AuBiAsCl in R3m, #160
functional: PBE+D3(BJ)
remark: doubtful
CBM effective mass: 0.45 m_e